Computed values

Task: estimate the r2SCAN ΔSCF on r2SCAN+rVV10 geometries result for a C atom (in C5HF6O2; bonded to O and 2 C; one of 2 alike) of reacted hexafluoroacetylacetone (enol) (split into C5HF6O2 (on Zn) and H (on O)) on fluorinated wurtzite ZnO(10-10), with 11.9 F per nm² (coverage 0.75 per nm²) (remark: not checked against measurements; the surface is metastable, as it has a lower form; other products may be lower).
Answer: initial-state part of the C 1s shift (relative to C bonded to O and 2 C in gaseous Hhfac, a mean over 2 such atoms) 0.75 eV

Q: What does r2SCAN ΔSCF on r2SCAN+rVV10 geometries give for a C atom (in C5HF6O2; bonded to 3 F and C; C-F 1.33 to 1.37 Å, C-C 1.54 Å) of reacted hexafluoroacetylacetone (enol) (split into C5HF6O2 (on In) and H (on O)) on hydroxyl-terminated bixbyite In$_{2}$O$_{3}$(111) with 3.4 bridging OH groups per square nanometer (surface coverage 0.56 nm⁻²) (remark: not checked against measurements; other products may be lower)?
A: The initial-state part of the C 1s shift (relative to C bonded to 3 F and C in gaseous Hhfac, 1.32, 1.34, 1.35 and 1.54 Å from its heavy neighbours) is -0.46 eV.

Q: What does PBEsol ΔSCF on HSE06 geometries give for a C atom (bonded to 1 H at 1.09 Å and 3 Si at 1.85 to 1.88 Å; bonded to the added H; 2.2 Å into the 4H-SiC from the interface) at a Si vacancy with added 2 H (charge -1; spin moment 1 μB; 2.1 Å into the 4H-SiC from the interface) in a stack of SiO2 on 4H-SiC(11-20) (remark: atoms' shifts narrowly missed their lab check; one small model of the interface)?
A: The initial-state part of the C 1s shift (relative to the mean line inside the 4H-SiC without the defect) is -0.83 eV and the final-state (screening) part of the C 1s shift (relative to the mean line inside the 4H-SiC without the defect) is 0.31 eV.

Task: estimate the r2SCAN ΔSCF on r2SCAN+rVV10 geometries result for a C atom (in CHO2; bonded to H and 2 O) of the adsorbed product of the step OH* + HCOOH → O2CH* + H2O on hydroxylated rutile-phase SnO$_{2}$(110) with 4.7 on-top OH and 4.7 bridging OH per square nanometre (surface coverage 0.78 nm⁻²) (remark: not checked against measurements; the product may have lower forms).
Answer: initial-state part of the C 1s shift (relative to C bonded to H and 2 O in gaseous HCOOH) 0.13 eV

Q: What does r2SCAN ΔSCF on r2SCAN+rVV10 geometries give for a C atom (in C5H7O; bonded to 3 H and C; one of 2 alike) of reacted acetylacetone (enol) (split into C5H7O (on Si) and OH (on Si)) on clean Si(100)-p(2×2) with buckled dimers (surface coverage 0.85 nm⁻²) (remark: not checked against measurements; other products may be lower)?
A: The initial-state part of the C 1s shift (relative to C bonded to 3 H and C in gaseous Hacac, a mean over 2 such atoms) is 1.19 eV.

Q: What does r2SCAN ΔSCF on r2SCAN+rVV10 geometries give for a C atom (in CO; bonded to O, and to Al of the surface) of the adsorbed product of the step CCTBA → CO* + C11H10Co2O5* (CCTBA dissociates at its Co-C bond) on bare alpha-Al$_{2}$O$_{3}$ (0001) (surface coverage 0.73 nm⁻²) (remark: not checked against measurements; the product may have lower forms; functionals disagree widely)?
A: The initial-state part of the C 1s shift (relative to C bonded to O and Co in gaseous CCTBA, a mean over 6 such atoms) is 1.02 eV.

Q: What does r2SCAN ΔSCF on r2SCAN+rVV10 geometries give for a C atom (bonded to 2 O and C, and to O of the surface) of intact adsorbed acetic acid on hydroxylated hexagonal La$_{2}$O$_{3}$(0001) with a surface OH concentration of 10.0 × 10¹⁴ cm⁻² (surface coverage 0.83 nm⁻²) (remark: not checked against measurements; one of several forms of this termination; the surface is metastable, as it has a lower form; at best metastable, as a reacted form is lower; a bond of the surface opens)?
A: The initial-state part of the C 1s shift (relative to C bonded to 2 O and C in gaseous AcOH) is -0.74 eV.

Task: estimate the r2SCAN ΔSCF on r2SCAN+rVV10 geometries result for a C atom (in a molecule with no bond to the surface; bonded to 3 H and O; 3.7 Å above the adsorbate-free surface's top heavy atom; one of 3 alike) of intact adsorbed Hf(OMe)4 on Ru(0001) with 1 ML of H in fcc sites (surface coverage 0.99 nm⁻²) (remark: not checked against measurements).
Answer: initial-state part of the C 1s shift (relative to C bonded to 3 H and O in gaseous Hf(OMe)4, after adding the adsorbate-free surface's work function) 0.61 eV